First-principles data

AgAuMgSr in R3m, no. 160 / GGA-PBEsol / θ_D from the mean sound velocity: 201.3 K